DFT (PBEsol) run on 3C-aluminum nitride, (110) face, film thickness 9.3 Å finished: ionization potential = 5.74 eV [experiment: AlN (P63mc): ionisation energy 9.5 eV (air-exposed epitaxial film, unchanged after sputter and anneal, synchrotron ARUPS)]
revTPSS run on rock salt lithium chloride in #225, (001) face, film thickness 7.6 Å finished: ionization potential = 7.08 eV
WC run on LiCuO2 in #12, (100) face, film thickness 12.5 Å finished: ionization potential = 5.91 eV
DFT (PBEsol) run on RhTaO4 in #109, (110) face, film thickness 4.7 Å finished: ionization potential = 7.14 eV
revPBE run on gallium nitride, (10-10) face, film thickness 5.6 Å finished: ionization potential = 5.48 eV [experiment: GaN (P63mc): ionisation energy 7.5 eV (p-type; sum of electron affinity and band gap)]
HSE06@PBE run on AlGaO3 in R3c, (11-20) surface, 4.9 Å film finished: ionization potential = 8.10 eV
r²SCAN+D3(BJ) run on ordered GaSe0.5S0.5 in #186, freestanding sheet, N = 4 layers (remark: doubtful) finished: ionization potential = 6.12 eV
HSE06 hybrid DFT run on TiGeO4 in #113, (001) face, film thickness 17.6 Å finished: ionization potential = 6.86 eV
HSE06@PBE run on galena (lead sulfide) in #225, (001) face, film thickness 11.8 Å finished: ionization potential = 4.66 eV [experiment: PbS (Fm-3m): ionisation energy 5 eV (photoemission threshold)]
r2SCAN meta-GGA run on ordered BiSbS1.5Te1.5 in #8, (010) face, film thickness 4.1 Å finished: ionization potential = 5.18 eV
r2SCAN meta-GGA run on příbramite (copper antimony diselenide) in #62, (010) face, film thickness 8.1 Å finished: ionization potential = 5.11 eV [experiment: CuSbSe2 (Pnma): ionisation energy 4.88 eV (hydrazine solution-processed film)]
DFT-LDA run on ordered Cd0.4Zn0.6Se0.8Te0.2 in #44, (100) face, film thickness 6.3 Å finished: ionization potential = 5.58 eV
HSE06@PBE run on Cs2PtC2 in #164, (11-20) face, film thickness 11.2 Å finished: ionization potential = 2.66 eV
DFT (PBE) run on ordered In0.5Al0.5N in #33, (100) face, film thickness 8.6 Å finished: ionization potential = 5.24 eV
DFT (PBE) run on hafnium triselenide, freestanding sheet finished: ionization potential = 5.41 eV
BLYP run on BiSbTe3, freestanding sheet finished: ionization potential = 4.88 eV